Computed values

At the DFT-r2SCAN level, cubic Fr2PtH6 [Fm-3m] shows an energy spacing of the two uppermost valence bands of 0.00 eV.

According to DFT-r2SCAN, monoclinic ZnTi(BO3)2 [P21/c] has an energy spacing of the two uppermost valence bands of 0.00 eV.

According to DFT-r2SCAN, Nb3Cl7 [Cmce] has an energy spacing of the two uppermost valence bands of 0.00 eV.

At the r2SCAN+rVV10 level, triclinic C26H36N2O2 [P-1] shows an energy spacing of the two uppermost valence bands of 0.12 eV.

At the r2SCAN+rVV10 level, monoclinic Na2In2SeS3 [C2] shows an energy spacing of the two uppermost valence bands of 0.36 eV.

According to DFT-r2SCAN, monoclinic Cs2Mo3O10 [C2/c] has an energy spacing of the two uppermost valence bands of 0.00 eV.

At the r2SCAN+rVV10 level, tetragonal MgHgSn2As4 [I-4] shows an energy spacing of the two uppermost valence bands of 0.00 eV.

According to DFT-r2SCAN, Na2ErYS4 [P2/m] has an energy spacing of the two uppermost valence bands of 0.00 eV.

At the r2SCAN+rVV10 level, monoclinic K2Cd3Br8 [C2/m] shows an energy spacing of the two uppermost valence bands of 0.04 eV.

At the DFT-r2SCAN level, LaCu(SO4)2 [P-3m1] shows an energy spacing of the two uppermost valence bands of 0.00 eV.

According to DFT-r2SCAN, tetragonal Na2Bi5AuO11 [P4/mbm] has an energy spacing of the two uppermost valence bands of 0.00 eV.

At the r2SCAN+rVV10 level, rhombohedral Rb3Sc3TiS8 [R-3m] shows an energy spacing of the two uppermost valence bands of 0.00 eV.

According to DFT-r2SCAN, cubic HfSnF6 [Fm-3m] has an energy spacing of the two uppermost valence bands of 2.88 eV.

At the r2SCAN+rVV10 level, cubic Cs2KDyCl6 [Fm-3m] shows an energy spacing of the two uppermost valence bands of 0.00 eV.

According to DFT-r2SCAN, BaB4O6F2 [Cc] has an energy spacing of the two uppermost valence bands of 0.00 eV.

At the r2SCAN+rVV10 level, trigonal Cs3BaGe2Cl9 [P-3m1] shows an energy spacing of the two uppermost valence bands of 2.07 eV.

According to r2SCAN+rVV10, rhombohedral Na2TlTbCl6 [R3] has an energy spacing of the two uppermost valence bands of 0.78 eV.

At the r2SCAN+rVV10 level, monoclinic KCaI2Br [P21/m] shows an energy spacing of the two uppermost valence bands of 0.15 eV.

At the DFT-r2SCAN level, cubic Sr6HfO8 [Fm-3m] shows an energy spacing of the two uppermost valence bands of 0.00 eV.

According to r2SCAN+rVV10, tetragonal Cs2SCl4 [I4/mmm] has an energy spacing of the two uppermost valence bands of 0.78 eV.

According to r2SCAN+rVV10, orthorhombic CaAgPaS4 [Imma] has an energy spacing of the two uppermost valence bands of 0.00 eV.

According to r2SCAN+rVV10, gamma′-GaSe has an energy spacing of the two uppermost valence bands of 1.30 eV.

At the r2SCAN+rVV10 level, chalcopyrite CuGaTe2 shows an energy spacing of the two uppermost valence bands of 0.00 eV.

According to DFT-r2SCAN, CsCaVO4 [P21/m] has an energy spacing of the two uppermost valence bands of 0.00 eV.